First-principles data

compound & system & functional & remark & O K-edge NEXAFS onset shift referenced to the same atom without the defect [eV] & defect-induced shift of the same atom's O K-edge absorption centroid [eV] \\
\hline
amorphous InGaZnO4 of low density (5.53 g/cm³) & O atom (neighbours Ga at 1.83 Å (which has 4 O), Ga at 1.87 Å (3 O), Zn at 1.90 Å (4 O); 3.48 Å from the defect) at an O vacancy (charge 0; the missing O was bonded to 3 In and 1 Ga; nearest metals In at 1.5 Å, Ga at 1.8 Å, In at 2.6 Å, In at 2.7 Å and Ga at 3.2 Å) & r2SCAN with a full core hole & such values missed their lab check; a learned potential made the glass; includes a lasting rearrangement of the glass & -0.01 & 0.14 \\